Calculated properties

Neutral F at an interstitial site (F_i) in 1T-SnSSe (27-atom supercell, referenced to the pure elements) was studied in SevenNet-l3i5+D3(BJ) (machine-learned potential), where its defect formation enthalpy ΔHf equals -1.85 eV. Neutral H at an interstitial site (H_i) in Al3Ga2 (space group Immm) (35-atom simulation cell, Al-rich chemical potentials) was studied in LDA, where its defect formation enthalpy ΔHf equals 0.31 eV. A neutral Se vacancy (site 1 of 4) in TaNbW2Se8 (space group Pmm2) (24-atom cell, from the pure elements) was studied in LDA (remark: doubtful: it includes the strain energy of another functional's geometry), where its defect formation enthalpy ΔHf equals 2.64 eV. A neutral La antisite on the Ba site (La_Ba) in TaCu2LaBa2O8 (space group P4/mmm) (28-atom supercell, referenced to the pure elements) was studied in PET-OMat-S (machine-learned potential), where its defect formation enthalpy ΔHf equals -1.51 eV.